Within DFT-LDA, lithium beryllium tin germanide (Li8Be4SnGe3) (P-43m) is found to have an excess enthalpy over a mechanical mixture of F-43m Li2BeSn and F-43m Li2BeGe of 8.937 meV/atom. Within MACE-MPA-0 (machine-learned potential), lithium beryllium tin germanide (Li4Be2SnGe) (P-4m2) is found to have an excess enthalpy over a mechanical mixture of F-43m Li2BeSn and F-43m Li2BeGe of 6.536 meV/atom.